supported Rh_4 cluster on bare α-Al$_{2}$O$_{3}$(0001), most favorable adsorption geometry found, cluster unreacted with the surface by rev-vdW-DF2 (remark: the same calculation in r2SCAN+rVV10 missed its lab check; the flat form isn't level) → energy gain per atom on clustering of isolated adatoms (positive if clustering is favorable) 1.53 eV, E_(N−1) + E$_{1}$ − E$_{N}$ (adsorbed clusters and isolated adatom) 2.86 eV, E$_{form}$ per atom (vs. bulk metal) 2.28 eV, average binding energy per atom of the supported cluster, free-atom reference (positive = bound) 3.83 eV, energy required to break up into separate 2- and 2-atom clusters on the surface 3.31 eV
cluster of 2 Ta atoms on freestanding single-layer MoS$_{2}$ with one S vacancy per 16 top-layer S sites, most favorable adsorption geometry found, cluster unreacted with the surface by HSE06+D3(BJ)//r2SCAN+rVV10 (remark: the same calculation in r2SCAN+rVV10 missed its lab check; each separated part has a vacancy of its own; rests on an intact structure that is metastable against reacting with the surface; the flat form isn't level) → energy gain per atom on clustering of isolated adatoms (positive if clustering is favorable) -0.68 eV, E_(N−1) + E$_{1}$ − E$_{N}$ (adsorbed clusters and isolated adatom) -1.35 eV
Mg cluster with 4 atoms on H-covered Si(111), at one H per top Si atom, most favorable adsorption geometry found, cluster unreacted with the surface by HSE06+D3(BJ)//r2SCAN+rVV10 (remark: the same calculation in r2SCAN+rVV10 missed its lab check; a larger cell may hold a lower, longer shape; rests on an intact structure that is metastable against reacting with the surface) → energy gain per atom on clustering of isolated adatoms (positive if clustering is favorable) 0.22 eV, average binding energy per atom of the supported cluster, free-atom reference (positive = bound) 0.52 eV, energy required to break up into separate 2- and 2-atom clusters on the surface 0.38 eV
2-atom palladium nucleus on the clean GaN(10-10) surface, most favorable adsorption geometry found, cluster unreacted with the surface by r2SCAN+rVV10 (remark: this method missed its lab check) → energy gain per atom on clustering of isolated adatoms (positive if clustering is favorable) 0.19 eV, E_(N−1) + E$_{1}$ − E$_{N}$ (adsorbed clusters and isolated adatom) 0.37 eV, average binding energy per atom of the supported cluster, free-atom reference (positive = bound) 3.14 eV
cluster of 4 Ru atoms on the bare monoclinic HfO$_{2}$(-111) surface, most favorable adsorption geometry found, cluster unreacted with the surface by r2SCAN+rVV10 (remark: this method missed its lab check; rests on an intact structure that is metastable against reacting with the surface) → energy gain per atom on clustering of isolated adatoms (positive if clustering is favorable) 1.51 eV, E_(N−1) + E$_{1}$ − E$_{N}$ (adsorbed clusters and isolated adatom) 2.37 eV
Ni3/Cu(100), most favorable adsorption geometry found, cluster unreacted with the surface by r2SCAN+rVV10 (remark: this method missed its lab check) → energy gain per atom on clustering of isolated adatoms (positive if clustering is favorable) 0.42 eV, E_(N−1) + E$_{1}$ − E$_{N}$ (adsorbed clusters and isolated adatom) 0.64 eV, E$_{form}$ per atom (vs. bulk metal) 1.00 eV, average binding energy per atom of the supported cluster, free-atom reference (positive = bound) 3.85 eV
5-atom titanium nucleus on the clean TaC(100) surface, most favorable adsorption geometry found, cluster unreacted with the surface by RPBE (remark: the same calculation in r2SCAN+rVV10 missed its lab check) → energy gain per atom on clustering of isolated adatoms (positive if clustering is favorable) 0.90 eV, E_(N−1) + E$_{1}$ − E$_{N}$ (adsorbed clusters and isolated adatom) 0.83 eV, E$_{form}$ per atom (vs. bulk metal) 0.56 eV, average binding energy per atom of the supported cluster, free-atom reference (positive = bound) 4.25 eV, energy required to break up into separate 3- and 2-atom clusters on the surface 1.61 eV
6-atom platinum nucleus on the clean ZrN(100) surface, most favorable adsorption geometry found, cluster unreacted with the surface by PBEsol (remark: the same calculation in r2SCAN+rVV10 missed its lab check; a larger cell may hold a lower, longer shape) → energy gain per atom on clustering of isolated adatoms (positive if clustering is favorable) 0.60 eV, E_(N−1) + E$_{1}$ − E$_{N}$ (adsorbed clusters and isolated adatom) 0.53 eV, E$_{form}$ per atom (vs. bulk metal) 0.62 eV, energy required to break up into separate 4- and 2-atom clusters on the surface 1.01 eV, energy required to break up into separate 3- and 3-atom clusters on the surface 0.65 eV
Au_6 adsorbed on O-for-N substituted TiN(111) (the next N layer fully replaced by O), most favorable adsorption geometry found, cluster unreacted with the surface by RPBE (remark: the same calculation in r2SCAN+rVV10 missed its lab check; a larger cell may hold a lower, longer shape; rests on an intact structure that is metastable against reacting with the surface; an idealized termination) → energy gain per atom on clustering of isolated adatoms (positive if clustering is favorable) 1.63 eV, E_(N−1) + E$_{1}$ − E$_{N}$ (adsorbed clusters and isolated adatom) 2.06 eV, energy required to break up into separate 3- and 3-atom clusters on the surface 2.44 eV
Cu2/Ru(0001), most favorable adsorption geometry found, cluster unreacted with the surface by RPBE (remark: the same calculation in r2SCAN+rVV10 missed its lab check) → energy gain per atom on clustering of isolated adatoms (positive if clustering is favorable) 0.07 eV, E_(N−1) + E$_{1}$ − E$_{N}$ (adsorbed clusters and isolated adatom) 0.14 eV, E$_{form}$ per atom (vs. bulk metal) 0.18 eV, average binding energy per atom of the supported cluster, free-atom reference (positive = bound) 2.86 eV
In2/Mo(110), most favorable adsorption geometry found, cluster unreacted with the surface by RPBE (remark: the same calculation in r2SCAN+rVV10 missed its lab check) → energy gain per atom on clustering of isolated adatoms (positive if clustering is favorable) 0.07 eV, E_(N−1) + E$_{1}$ − E$_{N}$ (adsorbed clusters and isolated adatom) 0.15 eV, average binding energy per atom of the supported cluster, free-atom reference (positive = bound) 2.65 eV
cluster of 3 Cu atoms on the clean (100) surface of distorted cubic TaN, most favorable adsorption geometry found, cluster unreacted with the surface by RPBE (remark: the same calculation in r2SCAN+rVV10 missed its lab check; a soft, vacancy-free slab, unlike the real crystal) → energy gain per atom on clustering of isolated adatoms (positive if clustering is favorable) 0.37 eV, E_(N−1) + E$_{1}$ − E$_{N}$ (adsorbed clusters and isolated adatom) 0.67 eV, E$_{form}$ per atom (vs. bulk metal) 0.94 eV, average binding energy per atom of the supported cluster, free-atom reference (positive = bound) 2.09 eV
adsorbed Ag4 cluster on the basal plane of monolayer 1T-HfS$_{2}$, most favorable adsorption geometry found, cluster unreacted with the surface by r2SCAN+rVV10 (remark: this method missed its lab check) → energy gain per atom on clustering of isolated adatoms (positive if clustering is favorable) 0.44 eV, E_(N−1) + E$_{1}$ − E$_{N}$ (adsorbed clusters and isolated adatom) 0.55 eV, E$_{form}$ per atom (vs. bulk metal) 1.25 eV, average binding energy per atom of the supported cluster, free-atom reference (positive = bound) 1.92 eV, energy required to break up into separate 2- and 2-atom clusters on the surface 1.82 eV
Cu_5/SiO$_{2}$(101) (α-cristobalite, 4.9 Si-H nm⁻²), most favorable adsorption geometry found, cluster unreacted with the surface by rev-vdW-DF2 (remark: the same calculation in r2SCAN+rVV10 missed its lab check; rests on an intact structure that is metastable against reacting with the surface; the program warned about an electronic state; a cluster changed between flat and heaped in this method; the flat form may be barely stable, or a saddle; the flat form isn't level) → energy gain per atom on clustering of isolated adatoms (positive if clustering is favorable) 1.73 eV, E_(N−1) + E$_{1}$ − E$_{N}$ (adsorbed clusters and isolated adatom) 2.01 eV, E$_{form}$ per atom (vs. bulk metal) 1.70 eV, average binding energy per atom of the supported cluster, free-atom reference (positive = bound) 1.90 eV, energy required to break up into separate 3- and 2-atom clusters on the surface 2.29 eV
2-atom aluminum nucleus on the clean GaAs(110) surface, most favorable adsorption geometry found, cluster unreacted with the surface by rev-vdW-DF2 (remark: the same calculation in r2SCAN+rVV10 missed its lab check; the flat form isn't level) → energy gain per atom on clustering of isolated adatoms (positive if clustering is favorable) 0.28 eV, E_(N−1) + E$_{1}$ − E$_{N}$ (adsorbed clusters and isolated adatom) 0.55 eV, E$_{form}$ per atom (vs. bulk metal) 0.91 eV, average binding energy per atom of the supported cluster, free-atom reference (positive = bound) 2.44 eV
4-atom ruthenium nucleus on the clean AlN(10-10) surface, most favorable adsorption geometry found, cluster unreacted with the surface by HSE06+D3(BJ)//r2SCAN+rVV10 (remark: the same calculation in r2SCAN+rVV10 missed its lab check; a larger cell may hold a lower, longer shape) → energy gain per atom on clustering of isolated adatoms (positive if clustering is favorable) 0.90 eV, average binding energy per atom of the supported cluster, free-atom reference (positive = bound) 3.86 eV, energy required to break up into separate 2- and 2-atom clusters on the surface 0.53 eV
3-atom gold nucleus on the clean MgO(100) surface, most favorable adsorption geometry found, cluster unreacted with the surface by rev-vdW-DF2 (remark: the same calculation in r2SCAN+rVV10 missed its lab check) → energy gain per atom on clustering of isolated adatoms (positive if clustering is favorable) 0.84 eV, E_(N−1) + E$_{1}$ − E$_{N}$ (adsorbed clusters and isolated adatom) 0.62 eV, E$_{form}$ per atom (vs. bulk metal) 1.45 eV, average binding energy per atom of the supported cluster, free-atom reference (positive = bound) 1.92 eV